Calculated properties

Calculations on the HfSiO₄(110) surface [No. 141] (d_slab = 9.3 Å) with GGA-PBEsol yield an electron affinity of 3.43 eV.

With HSE, we obtain for a (110) thin film of KF (thickness ~11 Å, Ag replacing the outermost K atoms) a calculated smallest direct gap of 4.428 eV.

Calculations on the (010) surface of PdIn2 [I4/mmm] (3.7 Å film) with GGA-PBEsol yield a surface energy of 0.80 J/m².

Calculations on HgGa2Se4 [C2] with GGA-PBEsol yield a mean electron effective mass of 0.10 electron masses.